- the gas-phase ion-pair formation e⁻ + TaEtCl3 → TaCl3⁻ + C2H5⁺ + e⁻: PBE0-D3(BJ)//ωB97X-D3(BJ) (remark: not checked against measurements; a ground state's spin is unsure) thermochemical threshold energy at 0 K 9.47 eV
- α-gallium nitride, B_N, orientationally averaged, +4 charge state, B displaced on relaxation into an interstitial–vacancy-like pair, without phonon–carrier scattering: HSE06 (partly with r2SCAN force constants) + T-matrix and Boltzmann transport (remark: the same calculation in r2SCAN missed its lab check on dopants that give free carriers; the defect's scattering is probably a little low; from a small supercell, whose images affect the defect strongly; the force constants are rough) lattice thermal conductivity at 300 K (1e17 defects/cm³) 236 W/(m K), lattice thermal conductivity at 300 K (1e18 defects/cm³) 215 W/(m K), lattice thermal conductivity at 300 K (1e19 defects/cm³) 141 W/(m K), lattice thermal conductivity at 300 K (1e20 defects/cm³) 55.6 W/(m K)
- surface reaction CHC(C)C_ads → CCC_ads + CH_ads over Ni(111): rev-vdW-DF2 (remark: this method missed its lab check) activation barrier from the adsorbed reactant 0.53 eV
- monoclinic hafnium oxide (space group P21/c, monoclinic), Ag_Hf, spin magnetic moments of 1 and 0 μB in charge states -2 and -3, respectively: r2SCAN (remark: this method missed its lab check) transition level above valence band (-2/-3) 2.37 eV, transition level below conduction band (-2/-3) 2.21 eV
- the gas-phase reaction Mg(OtBu)2 + NH3 → Mg(NH2)(OtBu) + tBuOH: r2SCAN-D4//PBE0-D3(BJ) (remark: not checked against measurements) reaction enthalpy at 298 K 61.6 kJ/mol
- isolated neutral He–Ba atom pair, lowest electronic state obtained, classical binary collision, repulsive part of the potential only, helium on barium at rest, incident energy in the lab frame: scalar-relativistic r2SCAN (remark: not checked against measurements) nuclear stopping cross section (at 103 eV) 11.5 eV Å², nuclear stopping cross section (at 309 eV) 17.1 eV Å², nuclear stopping cross section (at 1029 eV) 22.3 eV Å², nuclear stopping cross section (at 3087 eV) 25.0 eV Å²
- SiH2Cl* on Si-terminated t-MoSi2(112): rev-vdW-DF2 (remark: this method missed its lab check; some starts fell apart, so it may be short-lived) formation energy (against SiH4(g), HCl(g) and H2(g)) -1.66 eV
- scandium trialuminide (space group Pm-3m, cubic), free-standing (111) slab, 1.18 nm thick,, 5 atomic planes, ordered array of 3.5 O adatoms per nm² on the upper surface: r2SCAN height of O above the film's highest atom 0.78 Å, shortest distance from adsorbed O to Al 1.82 Å, shortest distance from adsorbed O to Sc 2.04 Å
- the reaction Ti(CH3)Cl3* + H* → Ti(CH3)Cl2* + HCl* on Al-terminated γ-TiAl(110): RPBE//rev-vdW-DF2 (remark: this method puts whole depositions too far uphill; may include the slab's own magnetism) reaction energy (each species adsorbed separately) 1.74 eV
- gaseous LaCl2(SH), name: dichloro(sulfanyl)lanthanum: binary-encounter-Bethe (BEB) theory on Hartree-Fock orbitals with an ωB97M-V threshold (remark: not checked against measurements; Hartree-Fock's electronic state may differ from DFT's) peak total electron-impact ionization cross section 15.2 Å², electron energy at the peak of the ionization cross section 66 eV
- Zn at the Σ11 (113)[1-10] symmetric tilt grain boundary in fcc Ir, substituting for Ir 1.3 Å from the boundary plane, one solute atom per 0.86 nm²: r2SCAN (remark: this method missed its lab check) segregation energy from a substitutional site in bulk Ir (negative if bound) -0.25 eV
- uncovered TiN(100) compared with amorphous SiO2 having an OH density of 4.1 nm⁻², initial uptake of (cyclopentadienyl)indium with no inhibitor, 10 Pa precursor partial pressure: transition-state theory on r2SCAN+rVV10 (no better than guessing on published processes) (remark: this method missed its lab check on sticking probabilities; first steps on ideal surfaces, not a film's selectivity; one patch of a glass that a learned potential made; the limits are for a further step that takes 1 s or no time; the reference surface relaxed to a lower form; the slab has a lower form; this approach missed its lab check on selectivity; uptake on TiN(100) may be too low) lower limit of log10 of the uptake rate on TiN(100) over that on SiO2 (150 °C) 0.8, lower limit of log10 of the uptake rate on TiN(100) over that on SiO2 (250 °C) -1.9, lower limit of log10 of the uptake rate on TiN(100) over that on SiO2 (350 °C) -3.7, upper limit of log10 of the uptake rate on TiN(100) over that on SiO2 (150 °C) 2.5, upper limit of log10 of the uptake rate on TiN(100) over that on SiO2 (250 °C) 2.1, upper limit of log10 of the uptake rate on TiN(100) over that on SiO2 (350 °C) 1.7
- parallel bilayer of PtS2 on H-MoTe2 midway between AbA BcA and AbA CaB stacking, stacking order: bottom → top, anions: uppercase, in-plane lattices: strained to match: rev-vdW-DF2 in Quantum ESPRESSO on VASP's geometries (remark: not checked against measurements; sensitive to the choice of valence shells) energy relative to AbA BcA stacking 33.06 meV per unit cell
- amorphous In-Ga-Zn oxide (In:Ga:Zn = 3:1:2), Ga atom (bonded to 4 O; 2.53 Å from the defect) at an O vacancy holding one H (charge -1; as H on metal; the missing O was bonded to 3 In; nearest metals In at 1.5 Å, In at 2.2 Å, Ga at 2.5 Å, In at 2.7 Å and In at 3.5 Å): LAK on r2SCAN geometries (remark: such values missed their lab check; a learned potential made the glass; it may ionize in a larger cell; metals trap two of the electrons, and in HSE06 such forms are almost never as stable as charge +1; includes a lasting rearrangement of the glass) quadrupole coupling C_Q of ⁷¹Ga 28.2 MHz
- amorphous InGaZnO4 (cooled at 3 K/ps), O atom (bonded to 2 In and 1 Zn at 1.86 to 2.10 Å), defect-free, quenched sample 8: r2SCAN (remark: such values missed their lab check; a learned potential made the glass) quadrupole coupling C_Q of ¹⁷O 4.24 MHz, field-gradient asymmetry η 0.74
- O adatom on the mixed Al/Ir-terminated IrAl(110) surface, least tightly bound of 3 adsorbed O per cell (5.9 per nm²), on its energetically most favorable site, with the others kept on the surface: rev-vdW-DF2 largest displacement of a host atom (in the cell, from all its O atoms together) 0.36 Å, strain energy of the host lattice (in the cell, from all its O atoms together) 0.89 eV